Relaxed structures from a DFT study of OH adsorbed on bare GaP(110)

They can include metastable forms and reference structures, such as a clean host or a free molecule. Learned potentials proposed many of the starting structures, and made any amorphous part.

A slab (Ga30HOP30, net moment 1 μB), relaxed in r2SCAN+rVV10 with the first 24 atoms held:
62
Lattice="11.5331 0 0 0 10.8735 0 0 0 25" pbc="T T F"
P 1.923 1.507 5
P 5.767 1.509 5
P 9.61 1.507 5
P 1.922 6.945 5.001
P 5.767 6.945 5
P 9.611 6.945 5.001
Ga 0 0.376 5.609
Ga 3.845 0.375 5.609
Ga 7.688 0.375 5.609
Ga 0 5.812 5.609
Ga 3.845 5.813 5.609
Ga 7.689 5.813 5.609
Ga 1.923 2.694 7.054
Ga 5.767 2.695 7.055
Ga 9.611 2.694 7.054
P 0 4.058 7.123
P 3.844 4.06 7.124
P 7.689 4.06 7.124
Ga 1.922 8.131 7.055
Ga 5.767 8.131 7.055
Ga 9.611 8.131 7.055
P 0 9.496 7.125
P 3.844 9.496 7.125
P 7.689 9.496 7.125
Ga 7.697 -0.001 9.042
P 1.92 1.379 9.043
P 5.763 1.36 9.018
P 9.613 1.378 9.047
Ga 0.004 5.429 9.05
Ga 3.837 5.441 9.048
Ga 7.689 5.444 9.047
P 1.918 6.823 9.049
P 5.763 6.82 9.049
P 9.619 6.813 9.042
Ga 0.005 10.869 9.057
Ga 3.829 10.868 9.062
P 7.699 9.466 10.945
Ga 5.753 2.719 10.956
Ga 9.61 2.697 11.031
P 0.009 4.039 10.963
P 3.825 4.052 10.968
P 7.684 4.061 10.972
Ga 1.941 8.139 11.046
Ga 5.731 8.144 11.036
Ga 9.636 8.12 11.031
P 0.009 9.508 10.994
P 3.844 9.541 10.986
Ga 1.925 2.644 11.059
Ga 7.808 0.325 12.467
Ga 0.014 0.386 12.534
Ga 0.002 5.794 12.474
Ga 3.821 5.809 12.483
Ga 7.685 5.825 12.483
P 5.717 1.237 12.775
Ga 3.611 10.863 12.965
P 1.893 1.546 13.132
P 9.622 1.534 13.117
P 1.907 6.94 13.096
P 5.75 6.941 13.085
P 9.615 6.938 13.087
H 4.286 9.079 14.342
O 3.67 9.816 14.424

A slab (Ga30HOP30, net moment 1 μB), relaxed in r2SCAN+rVV10 with the first 24 atoms held:
62
Lattice="11.5331 0 0 0 10.8735 0 0 0 25" pbc="T T F"
P 1.923 1.507 5
P 5.767 1.509 5
P 9.61 1.507 5
P 1.922 6.945 5.001
P 5.767 6.945 5
P 9.611 6.945 5.001
Ga 0 0.376 5.609
Ga 3.845 0.375 5.609
Ga 7.688 0.375 5.609
Ga 0 5.812 5.609
Ga 3.845 5.813 5.609
Ga 7.689 5.813 5.609
Ga 1.923 2.694 7.054
Ga 5.767 2.695 7.055
Ga 9.611 2.694 7.054
P 0 4.058 7.123
P 3.844 4.06 7.124
P 7.689 4.06 7.124
Ga 1.922 8.131 7.055
Ga 5.767 8.131 7.055
Ga 9.611 8.131 7.055
P 0 9.496 7.125
P 3.844 9.496 7.125
P 7.689 9.496 7.125
P 1.927 1.361 9.018
P 5.766 1.38 9.045
P 9.608 1.374 9.044
Ga 0.004 5.444 9.045
Ga 7.686 5.432 9.049
P 9.606 6.813 9.041
Ga 11.527 10.872 9.042
Ga 3.85 5.442 9.051
P 1.926 6.824 9.055
P 5.771 6.824 9.051
Ga 3.857 10.867 9.06
Ga 7.682 10.869 9.054
P 11.524 9.465 10.945
Ga 1.941 2.723 10.955
Ga 9.614 2.694 11.024
P 7.683 4.039 10.96
P 0.003 4.052 10.963
P 3.864 4.064 10.98
Ga 5.747 8.139 11.049
Ga 9.589 8.117 11.032
P 3.841 9.535 10.979
P 7.682 9.505 10.988
Ga 5.763 2.656 11.055
Ga 1.953 8.137 11.059
Ga 11.425 0.32 12.47
Ga 7.689 0.386 12.518
Ga 0.011 5.815 12.471
Ga 3.846 5.83 12.5
Ga 7.684 5.795 12.469
P 1.98 1.242 12.775
Ga 4.077 10.868 12.933
P 5.808 1.541 13.124
P 9.609 1.533 13.114
P 1.916 6.948 13.11
P 5.782 6.942 13.099
P 9.609 6.926 13.079
O 3.879 9.686 14.283
H 4.459 9.861 15.029

A slab (Ga30HOP30, net moment 1 μB), relaxed in r2SCAN+rVV10 with the first 24 atoms held:
62
Lattice="11.5331 0 0 0 10.8735 0 0 0 25" pbc="T T F"
P 1.923 1.507 5
P 5.767 1.509 5
P 9.61 1.507 5
P 1.922 6.945 5.001
P 5.767 6.945 5
P 9.611 6.945 5.001
Ga 0 0.376 5.609
Ga 3.845 0.375 5.609
Ga 7.688 0.375 5.609
Ga 0 5.812 5.609
Ga 3.845 5.813 5.609
Ga 7.689 5.813 5.609
Ga 1.923 2.694 7.054
Ga 5.767 2.695 7.055
Ga 9.611 2.694 7.054
P 0 4.058 7.123
P 3.844 4.06 7.124
P 7.689 4.06 7.124
Ga 1.922 8.131 7.055
Ga 5.767 8.131 7.055
Ga 9.611 8.131 7.055
P 0 9.496 7.125
P 3.844 9.496 7.125
P 7.689 9.496 7.125
Ga 7.685 0.008 9.046
P 9.616 1.377 9.04
Ga 7.696 5.435 9.042
P 1.922 6.817 9.045
P 5.762 6.797 9.018
P 9.614 6.811 9.045
Ga 0.003 10.869 9.05
Ga 3.838 0.006 9.051
P 1.918 1.388 9.051
P 5.763 1.388 9.055
Ga 0.007 5.432 9.053
Ga 3.831 5.43 9.06
P 7.698 4.028 10.945
Ga 1.941 2.704 11.05
Ga 9.634 2.681 11.031
P 0.007 4.069 10.988
P 3.848 4.099 10.979
Ga 9.609 8.131 11.024
Ga 5.746 8.161 10.953
P 0.006 9.477 10.96
P 3.824 9.502 10.98
P 7.685 9.489 10.963
Ga 5.736 2.7 11.058
Ga 1.925 8.094 11.055
Ga 0.006 0.359 12.471
Ga 3.84 0.394 12.5
Ga 7.678 0.379 12.471
Ga -0.001 5.824 12.518
Ga 7.798 5.757 12.469
P 5.71 6.68 12.773
Ga 3.614 5.434 12.934
P 1.906 1.508 13.1
P 5.772 1.511 13.109
P 9.613 1.49 13.079
P 1.881 6.979 13.124
P 9.613 6.971 13.114
O 3.815 4.256 14.287
H 3.215 4.417 15.02

A slab (Ga30HOP30, net moment 1 μB), relaxed in r2SCAN+rVV10 with the first 24 atoms held:
62
Lattice="11.5331 0 0 0 10.8735 0 0 0 25" pbc="T T F"
P 1.923 1.507 5
P 5.767 1.509 5
P 9.61 1.507 5
P 1.922 6.945 5.001
P 5.767 6.945 5
P 9.611 6.945 5.001
Ga 0 0.376 5.609
Ga 3.845 0.375 5.609
Ga 7.688 0.375 5.609
Ga 0 5.812 5.609
Ga 3.845 5.813 5.609
Ga 7.689 5.813 5.609
Ga 1.923 2.694 7.054
Ga 5.767 2.695 7.055
Ga 9.611 2.694 7.054
P 0 4.058 7.123
P 3.844 4.06 7.124
P 7.689 4.06 7.124
Ga 1.922 8.131 7.055
Ga 5.767 8.131 7.055
Ga 9.611 8.131 7.055
P 0 9.496 7.125
P 3.844 9.496 7.125
P 7.689 9.496 7.125
Ga 3.829 0.002 9.037
P 5.77 1.351 9.015
P 9.61 1.378 9.047
Ga -0.001 5.432 9.049
Ga 7.698 5.442 9.05
Ga 3.842 5.451 9.044
P 1.915 6.821 9.043
P 9.617 6.823 9.05
P 1.916 1.382 9.052
P 5.771 6.822 9.053
Ga 7.706 10.858 9.069
Ga 11.527 10.87 9.056
Ga 5.779 2.735 10.907
P 3.84 9.478 10.945
Ga 1.922 2.704 11.036
P 11.521 4.049 10.969
P 3.844 4.067 10.968
P 7.71 4.054 10.977
Ga 1.902 8.129 11.031
Ga 5.801 8.142 11.043
Ga 9.587 8.145 11.037
P 7.689 9.539 11.004
P 11.524 9.512 10.993
Ga 9.609 2.639 11.064
Ga 3.715 0.318 12.474
Ga 11.523 0.392 12.528
Ga 3.851 5.822 12.484
Ga 7.687 5.812 12.493
Ga 11.529 5.809 12.477
P 5.821 1.296 12.793
Ga 7.861 10.868 12.959
P 1.911 1.539 13.129
P 9.638 1.532 13.139
P 1.92 6.943 13.088
P 9.611 6.945 13.092
P 5.768 6.952 13.098
O 5.734 2.418 14.011
H 5.962 2.031 14.865
